crystal  system  functional  remark  result
clean (1̄11) surface of monoclinic HfO₂  one impact of a neutral 5 eV O atom, incident along the normal, on a line that passes 0.80 Å from O 1.2 Å below the top and 1.59 Å from Hf 1.2 Å below the top, slab at 0 K, depths below the host's highest atom, negative above it  r2SCAN molecular dynamics  the total energy wasn't well conserved; one trajectory, not a mean  potential energy gained by the system at time 1.2 fs -0.08 eV; potential energy gained by the system at time 9.2 fs -0.20 eV; potential energy gained by the system at time 17.1 fs -0.42 eV; potential energy gained by the system at time 24.8 fs -0.54 eV; potential energy gained by the system at time 32.8 fs -0.34 eV; potential energy gained by the system at time 40.7 fs 2.69 eV
bare Si(100), with buckled dimers (p(2×2))  one impact of a neutral 15 eV Ar atom, incident along the normal, aimed at a point 0.1 Å from the middle of the widest gap between the top atoms, on a line that passes 2.00 Å from Si 1.4 Å below the top and 0.10 Å from Si 2.7 Å below the top, slab at 0 K, depths below the host's highest atom, negative above it  r2SCAN molecular dynamics  one trajectory, not a mean  potential energy gained by the system at time 671.7 fs 4.34 eV